{"formula": "simple hexagonal Si", "sg": "#191", "case": "starting from the Cmcm structure", "xc": "MACE-MPA-0 (machine-learned potential)", "total-energy difference E − E_P6/mmm [meV per atom]": 0.00}